Calculated properties

α-Al2O3, oxygen–germanium defect pair (O_i–Ge_Al), charge 0, spin 1/2, about C1 symmetry, nucleus: Al with 7 O at 1.87 to 2.12 Å, 2.01 Å from the atom with the most spin by DD-PBE0 on HSE06 geometries (remark: this charge is never the stable one; the isotropic part lacks core polarization) -> isotropic hyperfine parameter a for ²⁷Al -31.1 MHz, ²⁷Al anisotropic hyperfine constant b (A∥ = a + 2b) -0.68 MHz
wurtzite AlN [P63mc], Mn on Al's site, charge +1, spin 3/2, about Cs symmetry, nucleus: Al with 4 N at 1.87 to 1.89 Å, 3.16 Å from the atom with the most spin, mean of 2 alike by PBEsol on HSE06 geometries (remark: the isotropic part lacks core polarization) -> isotropic hyperfine parameter a for ²⁷Al 7.75 MHz, ²⁷Al anisotropic hyperfine constant b (A∥ = a + 2b) 0.88 MHz